CdAl₂SnAs₄ [I4̄, tetragonal] / DD-r2SCANH with spin-orbit coupling / calculated band gap 1.1 eV
RaAg₂SnS₄ [Ama2, orthorhombic] / DFT-r2SCAN / calculated band gap 1.3 eV
PtGeSi [F4̄3m, cubic] / DFT-r2SCAN / calculated band gap 0.0 eV
RbKSi₂ [P23, cubic] / DD-r2SCANH with spin-orbit coupling / calculated band gap 2.3 eV
B₁₀O₉N₄ [P6̄, hexagonal] / DD-RSH-CAM / calculated band gap 8.1 eV
Na₃SbO₃ [I4̄3m, cubic] / DFT-HSE06 / calculated band gap 4.1 eV
Ba₁₁Au₁₂As₁₂ [P6₃/mcm, hexagonal], no spin / DFT-r2SCAN / calculated band gap 0.0 eV
KGeNbO₅ [P1̄, triclinic] / DFT-HSE06 / calculated band gap 4.7 eV
RbScTe₂ [R3̄m, rhombohedral] / DFT-HSE06 / calculated band gap 1.5 eV
ZrNiGe [P6̄2m, hexagonal] / DFT-HSE06 / calculated band gap 0.0 eV
Sm2Mo3O12 [C2/c] / DFT-HSE06 (remark: 4f levels left out) / calculated band gap 5.0 eV
NbMo₂O₈F [Cc, monoclinic] / HSE06+D3 / calculated band gap 3.4 eV
CaAl2Si2-type BaMg₂As₂ [P3̄m1, trigonal] / DFT-HSE06 / calculated band gap 1.7 eV
Y₂NiSiCl₂ [P3m1, trigonal] / DFT-HSE06 / calculated band gap 0.0 eV
Al3BC3 [Imm2] / HSE06 with spin-orbit coupling / calculated band gap 1.5 eV
LaNb₃O₉ [P6₃/m, hexagonal] / DFT-r2SCAN / calculated band gap 3.9 eV; vs expt.: LaNb3O9 (perovskite): band gap = 3.22 eV